{"formula": "Mo3Se3I", "sg": "R-3", "case": "neutral I vacancy, 28-atom cell, from the pure elements", "xc": "hybrid DFT (HSE06)", "remark": "doubtful: it includes the strain energy of another functional's geometry", "defect formation energy [eV]": 2.51}
{"formula": "PbTe3", "sg": "P4/nmm", "case": "P substituting for Te (next to 6 Te), 1 in 24", "xc": "DFT-LDA", "remark": "doubtful: it includes the strain energy of another functional's geometry", "substitution energy [eV]": 0.96}
{"formula": "Zn3SSe2", "sg": "Cc", "case": "(010) surface, 17.6 Å film", "xc": "hybrid DFT (HSE06)", "mean distance to the closest neighbouring atom [angstrom]": 2.367, "distance between the top and bottom atomic planes of the slab [angstrom]": 16.23, "closest atom–atom distance [angstrom]": 2.272}
{"formula": "Mn2Se3", "sg": "No. 148", "xc": "MACE-MPA-0 (machine-learned potential)", "G_Hill [GPa]": 23.67, "Young's modulus (Voigt–Reuss–Hill average) [GPa]": 57.59, "second-order elastic constant C11 [GPa]": 73.75, "second-order elastic constant C12 [GPa]": 20.87, "second-order elastic constant C13 [GPa]": 17.12, "second-order elastic constant C33 [GPa]": 52.09}
{"formula": "Zn3Mo2O9", "sg": "P21/m", "case": "P substituting for O (site 5 of 7), 1 in 36", "xc": "DFT (PBEsol)", "remark": "doubtful", "calculated largest energy gap near the Fermi level [eV]": 1.493}
{"formula": "Sr2MnO3Cl", "sg": "No. 129", "case": "(100) surface plane, 5.8 Å film", "xc": "DFT-LDA", "electron affinity (EA) [eV]": 3.16}
{"formula": "BaMg2Ag2Ga2", "sg": "R-3m", "xc": "DFT (PBEsol)", "cell volume per atom [Å^3/atom]": 22.6}
{"formula": "In6AlGaPtO8", "sg": "No. 216", "xc": "SevenNet-l3i5 (machine-learned potential)", "v_t (polycrystal) [km s⁻¹]": 2.209, "θ_D^el [K]": 298.6}
{"formula": "Pt2SSe2Te", "sg": "No. 8", "case": "Sb-for-Te substitution (SbTe) (site 2 of 2), 25% Sb", "xc": "r²SCAN+D3(BJ)", "electronic density of states near the Fermi level (within about 0.4 eV) [states/eV per atom]": 0.185}
{"formula": "In4Ga3Sb7", "sg": "No. 119", "case": "Al-for-Ga substitution (AlGa) (site 2 of 2), 1 in 6", "xc": "DFT (PBEsol)", "substitution energy [eV]": 0.01}
{"formula": "WTi2O6", "sg": "No. 162", "case": "(10-10) surface plane, 17.2 Å film", "xc": "HSEsol", "net magnetization [Bohr magnetons per atom]": 0.22}
{"formula": "Sn4GeC3", "sg": "No. 8", "xc": "PET-OMAD-S (machine-learned potential)", "cell volume per atom [Å^3/atom]": 18.7}
{"formula": "CaIr2SiGe", "sg": "No. 129", "case": "(100) surface plane, 4.1 Å film", "xc": "DFT (r2SCAN)", "electronic density of states near the Fermi level (within about 0.2 eV) [states/eV per atom]": 0.478}
{"formula": "HfTiC2", "sg": "No. 59", "case": "(100) surface plane, 9.5 Å film", "xc": "hybrid DFT (HSE06)", "electronic density of states near the Fermi level (within about 0.2 eV) [states/eV per atom]": 0.198}
{"formula": "stannite Ag2CdSnSe4", "case": "Cl-for-Se substitution (ClSe), 1 in 20", "xc": "r²SCAN+rVV10", "calculated largest energy gap near the Fermi level [eV]": 0.314, "calculated ε(lowest unoccupied) − ε(highest occupied) [eV]": 0.000}
{"formula": "VSe2H", "sg": "R3m", "case": "sheet, 1 layer", "xc": "r²SCAN+D3(BJ)", "height difference Δz between the highest and lowest atoms [angstrom]": 3.357, "unit cell dimension a [angstrom]": 3.237}
{"formula": "LaAu2GaSn", "sg": "No. 129", "xc": "MACE-MPA-0 (machine-learned potential)", "ΔH_f [eV atom⁻¹]": -0.67}
{"formula": "NiAs-type BaO", "case": "(11-20) surface plane, 15.0 Å film", "xc": "MACE-MPA-0 (machine-learned potential)", "surface formation energy [J/m²]": 0.54}
{"formula": "Co4CuGa5", "sg": "No. 123", "case": "(110) surface plane, 8.0 Å film", "xc": "DFT (PBEsol)", "net magnetization [Bohr magnetons per atom]": 0.03}
{"formula": "Co3Ga4", "sg": "R-3m", "case": "(0001) surface, 19.2 Å film", "xc": "DFT (PBEsol)", "surface formation energy [J/m²]": 1.54}
{"formula": "PuRu2Si2", "sg": "No. 139", "case": "Sc-for-Pu substitution (ScPu), 1 in 5", "xc": "DFT-LDA", "electronic density of states near the Fermi level (within about 0.4 eV) [states/eV per atom]": 1.533, "spin polarization near E_F [%]": 63.27, "total spin moment per cell [μB]": 19.91, "maximum local spin moment [μB]": 4.754}
{"formula": "PtSi2", "sg": "No. 225", "case": "Al-for-Pt substitution (AlPt), 1 in 16", "xc": "hybrid DFT (HSE06)", "substitution energy [eV]": 3.54}
{"formula": "zinc blende AlAs", "xc": "r²SCANh", "calculated largest energy gap near the Fermi level [eV]": 2.262, "calculated ε(lowest unoccupied) − ε(highest occupied) [eV]": 2.262, "measured": "band gap = 2.16 eV (approximate)"}
{"formula": "RbMgBi", "sg": "No. 129", "case": "neutral Mg-site vacancy (VMg), 24-atom cell", "xc": "DD-PBE0", "remark": "doubtful", "total spin moment per cell [μB]": 0.500, "maximum local spin moment [μB]": 0.066}
{"formula": "ScI3", "sg": "No. 148", "case": "ultrathin sheet, 4 layers", "xc": "rVV10", "electron affinity (EA) [eV]": 4.32}
{"formula": "As2SSe2", "sg": "No. 166", "case": "ultrathin sheet, 1 layer", "xc": "PBEsol+D3(BJ)", "cleavage energy E_cl [J/m²]": 0.72}
{"formula": "TaNb3Mn2Ru6", "sg": "I4mm", "xc": "MS-PBEl", "remark": "doubtful: it includes the strain energy of another functional's geometry", "ΔH_f [eV atom⁻¹]": -0.29}
{"formula": "Y2RhPd", "sg": "No. 123", "case": "neutral Pd-site vacancy (VPd), 32-atom cell", "xc": "DFT (r2SCAN)", "electronic density of states near the Fermi level (within about 0.4 eV) [states/eV per atom]": 0.551}
{"formula": "InCrS3", "case": "Cl substituting for S (next to 1 Cr and 2 In) in a sheet, 1 in 12", "xc": "HSEsol", "calculated ε(lowest unoccupied) − ε(highest occupied) [eV]": 1.442, "total spin moment per cell [μB]": 13, "maximum local spin moment [μB]": 3.628}
{"formula": "Al13Ge2P10Sb5", "sg": "No. 5", "case": "far pair", "xc": "DFT-LDA", "remark": "doubtful", "calculated largest energy gap near the Fermi level [eV]": 0.214}
{"formula": "MoPt2", "sg": "Immm", "case": "(100) surface, 5.5 Å film", "xc": "HSEsol+SOC", "electronic density of states near the Fermi level (within about 0.2 eV) [states/eV per atom]": 0.361}
{"formula": "KInTe2", "sg": "No. 140", "case": "neutral K-site vacancy (VK), 32-atom cell", "xc": "DFT (PBEsol)", "remark": "doubtful", "total spin moment per cell [μB]": 0.981}